Simulation summary

vdW-DF-C09 run on B1 Ba1 Ir2 P1 (I4mm) finished: density of states N(E) averaged over approximately EF ± 0.4 eV = 0.282 states/eV per atom